DFT results

Crystal  Symmetry  Functional  Result
rhombohedral Ba-Pt-Zn compound BaPtZn2  R3m, rhombohedral  DFT-r2SCAN  minimum Pt–Zn interatomic distance 2.57 Å; dNN(Zn–Zn) 2.64 Å; minimum Ba–Zn interatomic distance 3.17 Å
monoclinic Rh-Sn compound Rh7Sn3  C2/m, monoclinic  DFT-r2SCAN  minimum Rh–Sn interatomic distance 2.63 Å; dNN(Rh–Rh) 2.75 Å